tetragonal RuIr₅ in P4/mmm, tetragonal
functional: PBEsol+DMFT
highest long-lived on-site d-electron moment in the paramagnetic (PM) phase: 0.111 μB
max. instantaneous d moment: 1.586 μB
effective mass enhancement: 1.039

cubic CoNiZnGe in F4̄3m, cubic
functional: MACE-MPA-0 (machine-learned potential)
atomic volume: 12.1 Å^3/atom

orthorhombic BaSrAu₄ in Immm, orthorhombic, (100) slab, thickness t = 9.5 Å
functional: r2SCAN+SOC
WF: 3.27 eV

MgMnRhPt, (110) film, thickness ~9 Å, Li replacing the outermost Mg atoms
functional: PBEsol+DMFT
highest long-lived on-site d-electron moment in the paramagnetic (PM) phase: 4.065 μB
max. instantaneous d moment: 4.150 μB